First-principles data

At the PET-MAD-S 1.6 (machine-learned potential) level, As replacing Rh in Nb3Rh (Pm-3n) (1 in 8) shows a substitution energy E_sub of -0.55 eV.
According to DFT-PBEsol, Hf substituting for La (next to 6 La, 2 Mg and 6 Zn) in MgLa4Zn3 (Pmmm) (1 in 16) has a substitution energy E_sub of 0.84 eV.
At the PET-MAD-S 1.6+D3(BJ) (machine-learned potential) level, P replacing Se (site 7 of 8) in HfZr2TiSe8 (P3m1) (1 in 32) shows a substitution energy E_sub of 1.96 eV.
At the r²SCAN+SOC level, Pb replacing Ga in Ti3GaC (R-3m) (1 in 7) (remark: doubtful: it includes the strain energy of another functional's geometry) shows a substitution energy E_sub of 0.85 eV.